Calculated properties

The S_O-Ta_Hf complex in monoclinic HfO2 (charge +1, on the O site with 3 Hf at 2.04 to 2.14 Å, atom: Ta with 6 O at 1.95 to 2.25 Å and 1 S at 2.32 Å, part of the defect) was studied in r2SCAN meta-GGA, where its ground-state Bader charge of Ta equals 2.80 e. Within r2SCAN on r2SCAN+rVV10 geometries, a surface Ta atom (bonded to 10 Ta, and to 2 O of the adsorbate; level with the adsorbate-free surface's top heavy atom) beside intact adsorbed hexafluoroacetylacetone (enol) on clean Ta(110) (coverage = 0.81/nm2) is found to have a ground-state Bader charge of Ta of 0.46 e and a Ta Bader charge (core-hole state, incl. hole charge) of -0.23 e.